r2SCANh predicts that anatase-type zirconium dioxide has a formation enthalpy of -3.73 eV atom⁻¹. When ZrO2 (α, monoclinic, P21/c) is measured, the formation enthalpy is -263.04 kcal/mol (single crystal, 298.15 K).
r2SCAN+rVV10 gives palladium monotelluride (PdTe) in P2_1/c a formation enthalpy of -0.36 eV atom⁻¹. Measurements on PdTe (P63/mmc) find a formation enthalpy of -9 kcal/mol (298 K).
DFT (r2SCAN) predicts that La6O10 in C2/m has a formation enthalpy of -3.45 eV atom⁻¹.
r2SCAN+D4 gives Ge3Sb4 in P-43m a formation enthalpy of 0.12 eV atom⁻¹.
DFT (r2SCAN) gives Si6Sn in P2_1/m a formation enthalpy of 0.04 eV atom⁻¹.
DFT (PBEsol) gives Nb4Se6Te2Ti in P6_3/mmc a formation enthalpy of -0.92 eV atom⁻¹.
DFT (r2SCAN) predicts that CrTa3 in Pm-3n has a formation enthalpy of 0.08 eV atom⁻¹.
r2SCAN+U predicts that CaFeNiO6Y in Pc has a formation enthalpy of -2.37 eV atom⁻¹.